Computed values

trigonal HfVBr6 (P-31m), neutral interstitial lithium, 24-site supercell by vdW-DF-C09 => theoretical gap between filled and empty levels 0.000 eV
orthorhombic Ti3Mo(110) surface (Imma), 9.0 Å thin film by PBEsol => work function 4.45 eV